With r2SCAN meta-GGA, we obtain for the (11-22) face of ordered Sr0.5Ca0.5P in P-62m, #189 (remark: may be polar) a surface energy of 0.86 J/m2.

With r2SCAN+rVV10, we obtain for the (001) face of Y4SiS3 in I4/mmm, #139 a surface energy of 0.94 J/m2.

Calculations on the (130) face of Ti4N in Cmmm, #65 with r2SCAN meta-GGA yield a surface energy of 2.11 J/m2.

Calculations on the (001) face of Cu16Zn8Ge8OS31 in Cm, #8 with r2SCAN meta-GGA yield a surface energy of 0.58 J/m2.

With r2SCAN+rVV10, we obtain for the (001) face of MgGa2SnAs4 in I-42m, #121 a surface energy of 0.92 J/m2.

Calculations on the (010) face of Hf4RhCu in Cmmm, #65 with r2SCAN+rVV10 yield a surface energy of 2.26 J/m2.

With r2SCAN meta-GGA, we obtain for the (20-21) face of Ac3Pt5 in P-62m, #189 a surface energy of 1.06 J/m2.

With r2SCAN meta-GGA, we obtain for the (110) face of La3BiO7 in Cmcm, #63 (remark: may be polar) a surface energy of 1.02 J/m2.

Calculations on the (10-12) surface of Ta2V3Ge in P63/mmc with r2SCAN meta-GGA yield a surface energy of 2.79 J/m2.

Calculations on the (100) face of Hg8Bi in I4/mmm, #139 with r2SCAN meta-GGA yield a surface energy of 0.11 J/m2.

Calculations on the (10-10) face of Sc4GeN3 in P6_3/mmc, #194 with r2SCAN meta-GGA yield a surface energy of 1.44 J/m2.

With r2SCAN meta-GGA, we obtain for the (0001) surface of Hf3ZrO in R3 a surface energy of 1.86 J/m2.

With r2SCAN+rVV10, we obtain for the (11-20) face of Sc3TiO6 in R-3, #148 a surface energy of 1.53 J/m2.

Calculations on the (101) face of lithium calcium silicate in I-42m, #121 with r2SCAN meta-GGA yield a surface energy of 1.17 J/m2.

With r2SCAN meta-GGA, we obtain for the (10-11) face of GdFeNi4 in P-6m2, #187 a surface energy of 1.99 J/m2.

Calculations on the (100) surface of Ca2Ni3Ge2 in Pmma (no spin) with r2SCAN meta-GGA yield a surface energy of 1.21 J/m2.